formula & space group & system & theory & substitutional energy [eV] \\
\hline
Ca2Ni3ZnSi4 & No. 21 & Fe_Ni (4-fold site), 1 in every 9 substituted & DFT (PBEsol) & 0.65 \\